Computed values

Al2O3 on (110) In0.5Ga0.5As, As dangling bond (backed by two Ga and one In) with added F (charge 0; 0.9 Å into the In0.5Ga0.5As from the interface; nearest its centre are As at 0.9 Å, F at 0.9 Å and Ga at 2.6 Å) in a stack; PBEsol on HSE06 geometries (remark: atoms' shifts narrowly missed their lab check; one small model of the interface; the alloy is an ordered stand-in); defect-induced initial-state As 3d binding-energy shift for one atom 3.9 Å from the defect center (higher-valued of 2 site types at that distance): 0.14 eV; change in initial-state As 3d binding energy caused by the defect at one atom 4.0 Å from its centre: 0.07 eV; change in initial-state In 3d binding energy caused by the defect at one atom 4.4 Å from its centre: 0.09 eV; change in initial-state As 3d binding energy caused by the defect at one atom 4.5 Å from its centre: 0.07 eV; change in initial-state Al 2p binding energy caused by the defect at one atom 4.6 Å from its centre: 0.17 eV; change in initial-state O 1s binding energy caused by the defect at one atom 4.7 Å from its centre: 0.13 eV